crystal, space group, case, functional, remark, result
MnFeAuC, P2/m, -, r²SCAN, -, average nearest-neighbor distance around Mn (CN = 3) 1.981 angstrom; average nearest-neighbor distance around Fe (CN = 3) 1.944 angstrom
tetragonal YCuZn5, P4/mmm, -, HSE06, -, cell volume per atom 18 Å³/atom
tetragonal ScTi2PtN, I4/mcm, -, SevenNet-0 (machine-learned potential), without LO-TO splitting, top zone-centre optical mode 412 cm^-1
ScNiAs, F-43m, -0.5% biaxial strain in the (001) plane, AM05, -, cell volume per atom 16 Å³/atom